Computed values

formula & symmetry & system & theory & remark & result \\
\hline
Ru2CoAgAl6 & Amm2 & at 15 GPa & HSE06 hybrid DFT & - & volume 12.7 Å³/atom \\
tetragonal Fe$_{5}$Pt$_{2}$PdNi$_{2}$ & P4/mmm, No. 123 & +1.2% equibiaxial strain in (100) & DFT (PBEsol) & - & density of states within about 0.2 eV of the Fermi level 0.720 states/eV per atom; spin polarisation near the Fermi level -49.52 %; largest spin moment on one atom 2.787 μB; mean in-plane stress, positive in tension 5.036 GPa \\
tetragonal NiSiP$_{2}$ & P$\bar{4}$m2, No. 115 & P$\bar{4}$m2 atomic arrangement & r2SCAN meta-GGA & - & lattice constant a 3.473 Å; lattice constant c 5.517 Å; density 3.712 g/cm³; mean distance to the nearest neighbour 2.205 Å \\
tetragonal FeGeO$_{2}$ & P4/nmm, No. 129 & - & r²SCAN+rVV10 & not the ground state & computed band gap 0.00 eV \\
cubic Rb$_{2}$MgHgF$_{6}$ & Fm$\bar{3}$m, No. 225 & - & r2SCAN meta-GGA & - & formation energy -2.88 eV/atom \\
monoclinic NiCu & C2, No. 5 & - & DFT (PBEsol) & - & density of states within about 0.2 eV of the Fermi level 1.119 states/eV per atom; largest spin moment on one atom 0.221 μB \\
NaAgTa2N4 & C2 & I-4 order & PET-OMAD-S (machine-learned potential) & - & volume 14.8 Å³/atom \\
tetragonal Sr$_{2}$RuZrO$_{6}$ & P4/mmm, No. 123 & - & SevenNet-l3i5 (machine-learned potential) & without LO-TO splitting & highest zone-center phonon frequency 766 cm-1 \\
orthorhombic TiRu$_{3}$Al$_{5}$ & Imm2, No. 44 & - & DFT-LDA & - & density of states within about 0.2 eV of the Fermi level 0.444 states/eV per atom \\
orthorhombic Ag$_{2}$InBi$_{3}$ & Amm2, No. 38 & - & r2SCAN meta-GGA & - & lattice constant a 3.445 Å; lattice constant b 5.090 Å; lattice constant c 18.22 Å; density 9.950 g/cm³; mean distance to the nearest neighbour 2.992 Å \\
orthorhombic NbAu$_{5}$ & Cmmm, No. 65 & +2% equibiaxial strain in (001) & r2SCAN meta-GGA & - & lattice constant a 4.481 Å; lattice constant b 12.22 Å; lattice constant c 3.899 Å; density 16.77 g/cm³; mean distance to the nearest neighbour 2.791 Å; shortest distance from Nb to its first shell of neighbours 2.793 Å \\
orthorhombic LiAg$_{2}$Cl$_{3}$ & Cmmm, No. 65 & - & MACE-MPA-0+D3(BJ) (machine-learned potential) & - & formation energy -1.02 eV/atom \\